[r²SCAN] BaSb2O6 (P-31m), at 600 K: frequency below which heat is carried (50%) = 74 cm-1, frequency below which heat is carried (90%) = 289 cm-1
[r²SCAN] RuLa₂NaO₆ (P2₁/c), absolute temperature 600 K: frequency below which heat is carried (50%) = 47 cm-1, frequency below which heat is carried (90%) = 153 cm-1
[r²SCAN] rutile GeO₂: thermal pressure at 300 K (a) = 3.8 MPa/K, thermal pressure at 300 K (b) = 3.8 MPa/K, thermal pressure at 300 K (c) = 3.9 MPa/K
[r2SCAN+rVV10] ZnSnAs2 (P-4m2): formation energy = -0.25 eV per atom [experiment: ZnSnAs2 (I-42d): formation enthalpy -58.6 kJ/mol]
[r2SCAN with spin–orbit coupling] BaGa2Sb2O7 (R32), electrons: Seebeck coefficient at 600 K (doping 1e+18 per cm³) = -672 μV/K, Seebeck coefficient at 600 K (doping 1e+19 per cm³) = -473 μV/K, Seebeck coefficient at 600 K (doping 1e+20 per cm³) = -275 μV/K, Seebeck coefficient at 600 K (doping 1e+21 per cm³) = -85 μV/K
[r²SCAN] BiLaS (P4/nmm): phonon energy below which half of the resistivity at 77 K lies = 12 meV
[r2SCAN+rVV10 and r2SCAN] chalcopyrite MgGeSb₂: hole Frohlich coupling = 0.078, hole polaron binding = 2.2 meV, mean longitudinal polar phonon = 28 meV
[r²SCAN] BiScB₂O₆ (R-3), absolute temperature 300 K: lattice thermal conductivity (a) = 5.1 W/(m K), lattice thermal conductivity (b) = 5.1 W/(m K), lattice thermal conductivity (c) = 3.9 W/(m K)